When the reaction Ge2H6(g) + H* → GeH3* + GeH4(g) (exchange with a surface group; the molecule's Ge atom gives one of its own H atoms to the leaving group, and takes the surface's) at a surface Si atom on H-covered Si(001)-2×1, strained by +3.0% in its plane (2.51 nm² cell) is calculated with r2SCAN+rVV10, the Ge-Si internuclear distance across the new bond in the optimized product structure is 2.37 Å and the Ge-H internuclear distance across the new bond in the optimized product structure is 1.53 Å.